First-principles data

With hybrid DFT (HSE06), we obtain for the Ag-H pair (Ag_Si–H_i) in Si (charge +1, spin 1/2, about C1 symmetry, nucleus: Si with 3 Si at 2.31 to 2.38 Å and 1 Ag at 2.40 Å, 4.16 Å from the atom with the most spin) (remark: the isotropic part lacks core polarization) a ²⁹Si principal hyperfine coupling constant (smallest in magnitude) of -9.10 MHz, an intermediate-magnitude principal value of the ²⁹Si hyperfine tensor of -10.0 MHz and a ²⁹Si HF tensor principal value Aii (largest in magnitude) of -46.5 MHz.